thermal ALD of CuAl2 on Al/Cu-terminated θ-CuAl2(101) from [CuCl]3, then Al(C2H5)3, doses: 10 Pa for 2 s then 100 Pa for 10 s, with 5 s purges
functional: a mean-field microkinetic model on optB88-vdW//rev-vdW-DF2 (worse than guessing on published processes)
remark: this model missed its lab check; growth may be false or begin too cold, as the functionals may put it too far downhill; growth from the precursor alone may be false; saturation is unsure, as dense layers rebuild the surface; self-limited growth, off the film's composition, with solid C favoured
net per-cycle Al growth at 100 °C: 0.00 atoms/nm²
net per-cycle Cu growth at 100 °C: 9.9 atoms/nm²

thermal ALD of RuAl on Al/Ru-terminated RuAl(110) from Ru(tmm)(CO)3, then AlH3(N(CH3)3), doses: 10 Pa for 2 s then 100 Pa for 10 s, with 5 s purges, tmm: trimethylenemethane
functional: a mean-field microkinetic model on r2SCAN+rVV10//rev-vdW-DF2 (worse than guessing on published processes)
remark: this model missed its lab check; the model has no sink for the precursor's carbon, so any that stays limits growth; the slab's lower magnetic state isn't used; the cycles deposit an excess of the co-reactant's metal, off the film's composition, with solid Al4C3 favoured; the co-reactant alone keeps depositing its own metal
net per-cycle Al growth at 200 °C: 1.1e+07 atoms/nm²
net per-cycle Ru growth at 200 °C: 0.19 atoms/nm²